Calculated properties

compound & symmetry & case & experiment & method & remark & energy of formation [eV per atom] \\
\hline
TaTiMn4B2 & C2/m & (2,2) superlattice & - & DFT (r2SCAN) & doubtful: it includes the strain energy of another functional's geometry & -0.3 \\
Cu3AsS4 & P-43m & - & Cu3AsS4 (enargite, Pmn21): formation enthalpy = -179 kJ/mol (298.15 K) & hybrid DFT (HSE06) & doubtful: it includes the strain energy of another functional's geometry & -0.3 \\